the aqueous cleavage of the Si-B bond of Si(OH)3-BH3⁻ (a cluster model of boron-doped silicon) by water, 3 further explicit waters, in pure water, direct path with no adduct by LC-ωPBE-D3(BJ)/SMD//B3LYP-D4 (remark: this method missed its lab check) → Gibbs energy of the reactant complex relative to the separated reactants (25 °C) 16.6 kJ/mol, Gibbs energy of the first transition state relative to the separated reactants (2 H transfers, 25 °C) 138.3 kJ/mol, Gibbs energy of the first intermediate relative to the separated reactants (with the bond whole, 25 °C) 68.8 kJ/mol, Gibbs energy of the second transition state relative to the separated reactants (2 H transfers, 25 °C) 68.6 kJ/mol, Gibbs energy of the second intermediate relative to the separated reactants (with the bond whole, 25 °C) 38.9 kJ/mol, Gibbs energy of the third transition state relative to the separated reactants (Si-O forms, Si-B breaks and 3 H transfers, 25 °C) 72.5 kJ/mol
one F atom replacing one O atom in amorphous In-Ga-Zn oxide (In:Ga:Zn atomic ratio 2:1:2), mean over sites by HSE06 hybrid DFT (remark: a learned potential made the glass; not checked against measurements; the sites that gave a value needn't be typical) → reaction energy of filling the O vacancy (negative if favourable) (from ½F2, charge 0 when empty and +1 when filled, Fermi level at the conduction band minimum) -4.46 eV
gaseous Sn(OH)⁻, anion of: hydroxotin by ωB97M-V//ωB97X-D3(BJ) → ground-state spin multiplicity 3
cubic diamond (C), Sb_{C}, neutral, 1 unpaired electron, 1e20 defects/cm³ by r2SCAN + T-matrix and Boltzmann transport (remark: this method missed its lab check; leaves out scattering by the defect's spin or reorientation; rough, as its electronic state depends on the k-points; the force constants are rough; sensitive to a small gap between the defect's levels) → mean phonon-defect scattering rate (4 THz) 15 ns⁻¹, mean phonon-defect scattering rate (6 THz) 870 ns⁻¹, mean phonon-defect scattering rate (8 THz) 150 ns⁻¹, mean phonon-defect scattering rate (12 THz) 85 ns⁻¹, mean phonon-defect scattering rate (16 THz) 160 ns⁻¹, mean phonon-defect scattering rate (24 THz) 140 ns⁻¹
Si(111), with one H on each top Si atom, etch step (*Si)3SiH + Cl2(g) → (*Si)3SiCl + HCl(g) (Cl2 replacing H), 1.15 nm² cell by r2SCAN+rVV10 (remark: not checked against measurements) → adsorption energy before reaction (negative if bound) -0.23 eV, reaction energy (from the separated reactants to the separated products) -2.80 eV, reaction energy (from the separated reactants to the adsorbed products, before desorption) -2.89 eV, desorption energy of the gaseous product 0.09 eV
diamond-cubic Ge (Fd-3m), C on Ge's site next to interstitial H, at the measured lattice, charge -1, C3v symmetry, local vibrational mode: the 4th highest of 4 by r2SCAN meta-GGA → share of the mode's kinetic energy (on the defect's C) 0.85, share of the mode's kinetic energy (on the defect's H) 0.07, share of the mode's kinetic energy (on a Ge 2.06 Å from the defect's C, the highest in share of 3 such) 0.02, share of the mode's kinetic energy (on a Ge 2.06 Å from the defect's C, the 2nd highest in share of 3 such) 0.02, share of the mode's kinetic energy (on a Ge 2.06 Å from the defect's C, the 3rd highest in share of 3 such) 0.02, angle of the motion from a ⟨111⟩ direction (for the defect's C) 0 degrees
Ca and Ti co-doped wurtzite AlN (16.7% and 16.7% of cation sites, respectively), (0001) film at 0% biaxial strain, one quasi-random Al32Ca8Ti8N48 cell, single domain by r2SCAN meta-GGA (remark: not checked against measurements) → elastic constant C11 287 GPa, elastic constant C12 131 GPa, elastic constant C13 111 GPa, elastic constant C33 242 GPa, elastic constant C44 86 GPa
gas-phase dissociative electron attachment e⁻ + SnMe3(SMe) → SnMe2(SMe) + CH3⁻ by ωB97M-V//ωB97X-D3(BJ) (remark: not checked against measurements) → thermochemical threshold energy at 0 K 2.85 eV
surface reaction CH2CO_ads → CHCO_ads + H_ads on single-crystal Ru(10-11) by harmonic transition-state theory on r2SCAN+rVV10//rev-vdW-DF2 (remark: the same calculation in rev-vdW-DF2 missed its lab check on barriers) → log10 of the forward rate constant in s⁻¹ (200 °C) 9.0, log10 of the forward rate constant in s⁻¹ (300 °C) 9.8, log10 of the forward rate constant in s⁻¹ (400 °C) 10.3, log10 of the backward rate constant in s⁻¹ (300 °C, per site at unit coverages) 5.2, log10 of the reaction probability per collision from the gas (300 °C) 0.0
wurtzite AlN with Mg on 4.17% of the cation sites and Si on 4.17% of the cation sites, stress-free, one quasi-random Al44Mg2Si2N48 cell, uniform polarization reversal through the layered hexagonal structure by r2SCAN+rVV10 → mean travel of the anions relative to the cations 1.178 Å, effective charge of an anion over its travel -2.97 e
amorphous InGaZnO4, O atom (neighbours Ga at 1.86 Å (which has 4 O), Zn at 1.91 Å (4 O), Zn at 2.10 Å (5 O), Ga at 2.29 Å (5 O); 2.37 Å from the defect) at an O vacancy (charge +2; the missing O was bonded to 2 In, 1 Ga and 1 Zn; nearest metals Ga at 2.2 Å, Zn at 2.4 Å, In at 2.4 Å, In at 3.0 Å and Zn at 3.4 Å) by HSE06 on r2SCAN geometries (remark: such values missed their lab check; a learned potential made the glass) → quadrupole coupling C_Q of ¹⁷O -3.27 MHz, field-gradient asymmetry η 0.46
ZrF4 (β polymorph), (100) surface, ligand transfer F* + TiCl4 → Cl* + TiFCl3, which hands Cl to a top Zr atom (originally bonded to 6 F), 1.54 nm² cell by r2SCAN+rVV10 (remark: the saddle may be that of another motion) → Bader charge of the reacting Zr atom at the transition state 2.81 e, Bader charge of the reacting F atom at the transition state -0.73 e, Bader charge of the reacting Ti atom at the transition state 2.12 e, Bader charge of the reacting Cl atom at the transition state -0.57 e
amorphous 2:3:1 indium-gallium-zinc oxide, Ga atom (neighbours O at 1.79, 1.82, 1.88 and 1.96 Å; nearest metal In at 2.93 Å; 3.06 Å from the defect) at an O vacancy (charge +2; the missing O was bonded to 1 In, 1 Ga and 1 Zn; nearest metals In at 2.8 Å, Zn at 2.9 Å, Ga at 3.1 Å, In at 3.3 Å and Ga at 3.5 Å) by r2SCAN ΔSCF (remark: not checked against measurements; a learned potential made the glass; includes a lasting rearrangement of the glass; without the cell's charged background, about 0.2 eV higher per unit of positive charge) → core-level Ga 2p binding-energy shift (relative to its element's mean in the defect-free film) 0.49 eV
cubic Ag (#225), Zn replacing Ag at the peak of the γ-surface path for a 1/6[11-2] displacement on (111) by PBEsol on r2SCAN geometries (remark: not checked against measurements) → segregation energy (on the site nearest the fault plane, negative if bound) -0.014 eV
amorphous WO3 with 4.1 OH/nm² (model of the native oxide on W), bis(ethylcyclopentadienyl)ruthenium adsorbed on a full inhibitor layer of butylphosphonic acid (bound by BuPO3H2 + OH* → PC4H10O3* + H2O; 1.4 per nm²), less one molecule per cell,, 1.46 nm² cell by HSE06-D3(BJ)//r2SCAN+rVV10 (remark: not checked against measurements; one patch of a glass that a learned potential made) → molecular adsorption energy (negative if bound) -1.49 eV
(0001) surface of β-Si3N4 bearing 6.0 NH2 and 6.0 NH per square nanometer, band of the symmetric N-H stretch of weakly hydrogen-bonded NH2 bonded to Si (2 modes per cell) at the reacting site before the step N-H* + SiMe3Cl → N-SiMe2Cl* + CH4, 1.5 nm² cell by rev-vdW-DF2 (remark: not checked against measurements) → infrared intensity (per cell, field normal to the surface) 0.0 km/mol